First-principles data

Within r2SCAN, Ga2Pt4ScY [P-6m2] is found to have a spectral extent of optical hyperbolicity of 0.00 eV and an interband ε2 averaged over 800–2500 nm of 34.
BeZn3O4 [Pmn2_1] was studied in r2SCAN, where its n-type DOS effective mass equals 0.30 m0, its CB effective density of states at room temperature equals 4.1e+18 cm⁻³, its E_CB2 − E_CB1 equals 3.76 eV, its hole effective mass equals 1.8 m0, its mh* (DOS) equals 2.0 m0 and its effective density of states in the valence band at room temperature equals 7.2e+19 cm⁻³.
Zn2Rh4ZrSi [P4/mmm] was studied in r2SCAN, where its minimum Rh–Si interatomic distance equals 2.55 Å, its minimum Rh–Zn interatomic distance equals 2.55 Å and its minimum Zr–Rh interatomic distance equals 2.73 Å.
Cu3Sr2Si [Pmm2] was studied in r2SCAN, where its PDOS(EF) of strontium 4d orbitals per eV per atom of Sr equals 0.56, its PDOS(EF) of copper 3d orbitals per eV per atom of Cu equals 0.13 and its PDOS(EF) of silicon 3p orbitals per eV per atom of Si equals 1.07.
Within r2SCAN, Ni2Sc5 [C2/c] is found to have an interband imaginary permittivity ε″ at 3 eV of 12 and an interband imaginary permittivity ε″ at 5 eV of 4.9.
C24H42As2Cl2Pd [P-1] was studied in r²SCAN+rVV10, where its average QTAIM charge of Pd equals 0.33 e, its average QTAIM charge of C equals -0.11 e, its average QTAIM charge of As equals 0.98 e, its average QTAIM charge of H equals 0.04 e and its average QTAIM charge of Cl equals -0.58 e.
AlAuHf4C2 [P-6m2] was studied in r2SCAN, where its ρλ figure of merit along the worst transport axis equals 30.5 ×10⁻¹⁶ Ω m².
Hf4ScS8 [R-3m] was studied in r2SCAN, where its bare plasma frequency ωpl equals 3.81 eV, its Fermi velocity vF (rms) equals 6.27 ×10⁵ m/s, its bulk resistivity × electron mean free path equals 22.0 ×10⁻¹⁶ Ω m², its ħω_p,min equals 2.75 eV, its maximum plasma frequency equals 4.25 eV and its ρ × λ (best axis) equals 17.7 ×10⁻¹⁶ Ω m².
Within r2SCAN, MgS2 [Pa-3] is found to have an n-type DOS effective mass of 3.8 m0, a CB effective density of states at room temperature of 1.9e+20 cm⁻³, an E_CB2 − E_CB1 of 0.15 eV, a hole effective mass of 1.1 m0, a mh* (DOS) of 4.2 m0 and an effective density of states in the valence band at room temperature of 2.2e+20 cm⁻³.
GaNiFe2N [P4/mmm] was studied in r2SCAN, where its iron 3d occupation number per atom equals 6.7, its band center ε_3d − EF of occupied Fe states equals -3.02 eV, its nickel 3d occupation number per atom equals 8.8, its band center ε_3d − EF of occupied Ni states equals -2.35 eV, its gallium 4s occupation number per atom equals 1.3 and its band center ε_4s − EF of occupied Ga states equals -7.90 eV.
Within r2SCAN, Ni2YbH6 [P6/mmm] is found to have a density of states at the Fermi level of 0.47 per eV per atom.
Within HSE06, HgLiSCl [R3m] is found to have a theoretical band gap of 1.46 eV.